Formula & System & Method & Remark & Result \\
\hline
alpha-quartz SiO2 & Re substitutional on Si (ReSi), charge -1, spin 2, about C2 symmetry, nucleus: O with 2 Si at 1.60 to 1.62 Å, 4.04 Å from the atom with the most spin, mean of 2 alike & r2SCAN on HSE06 geometries & the ground state is unsure; in a test radical the isotropic part was over 25% off the all-electron value & ¹⁷O hyperfine coupling (Axx + Ayy + Azz)/3 -1.06 MHz; uniaxial hyperfine constant b of the oxygen-17 nucleus (A∥ = a + 2b) -0.24 MHz \\
amorphous InGaZnO4 surface with an OH density of 6.9 nm⁻² & reaction O-H* + HfCl4 → O-HfCl3* + HCl at a full inhibitor layer of butanethiol (bound by BuSH + OH* → C4H9S* + H2O; 5.2 per nm²), less one molecule per cell,, 1.16 nm² surface unit cell & rev-vdW-DF2//r2SCAN+rVV10 & not checked against measurements; one patch of a glass that a learned potential made; the separated products may be too high; the slab has a lower form & ΔE_rxn (separated reactants → separated products) -0.07 eV \\